* o-HfO2 (Pca21), defect pair of fluorine substituting for oxygen and scandium substituting for hafnium, charge +1, spin 1/2, on the O site with 3 Hf at a mean 2.10 Å, about C1 symmetry, nucleus: O with 4 Hf at 2.14 to 2.24 Å, 2.69 Å from the atom with the most spin: PBEsol on HSE06 geometries (remark: a lower, rearranged state exists; the electron may be partly the host's own) Fermi contact hyperfine coupling a_iso of ¹⁷O -0.08 MHz, A_dip(¹⁷O) (A∥ = A_iso + 2A_dip) -3.52 MHz, electric quadrupole interaction constant eQV_zz/h of O-17 -1.63 MHz, N↑ − N↓ in the atom's Voronoi cell 0.020 electrons
* α-Al2O3, defect pair of magnesium substituting for aluminum and nitrogen substituting for oxygen, charge 0, spin 1, about C1 symmetry, nucleus: O with 4 Al at 1.86 to 1.99 Å, 2.58 Å from the atom with the most spin: r2SCAN on HSE06 geometries (remark: in a test radical the isotropic part was over 25% off the all-electron value) Fermi contact hyperfine coupling a_iso of ¹⁷O -7.45 MHz, A_dip(¹⁷O) (A∥ = A_iso + 2A_dip) -5.65 MHz